Calculated properties

compound	space group	case	functional	result
monoclinic GeBi4S7	#8	antimony-on-bismuth substitution (SbBi) (site 2 of 4), substitution level 1/12	r2SCAN+rVV10	lattice constant a 13.02 Å; lattice constant b 3.959 Å; lattice constant c 11.95 Å; mean distance from the doped site to its 6 nearest neighbours 2.817 Å; change in volume per atom 0.191 %
orthorhombic CaCu2O3	#59	-	GGA-PBEsol	density of states within about 0.4 eV of the Fermi level 0.284 states/eV per atom
Ge3Te4	R-3m	Pb substituting for Ge (site 1 of 2), 1 in 12	rev-vdW-DF2	density of states within about 0.4 eV of the Fermi level 0.558 states/eV per atom
tetragonal Co2AlSi	#123	-	PET-OMat-S (machine-learned potential)	formation energy -0.57 eV/atom